Computed values

Ta2AlC in P6_3/mmc, N_i, N incorporated from NH3 with loss of H2, at its preferred site coordinated to 3 Al and 2 Ta / r²SCAN (remark: not checked against measurements) / solution energy without ZPE correction: -0.61 eV / heat of solution with zero-point correction: -1.02 eV
HfC in Fm-3m, Fe_C / RPBE on r2SCAN geometries (remark: not checked against measurements) / Fe impurity formation energy, referenced to bulk Fe and diamond: 5.51 eV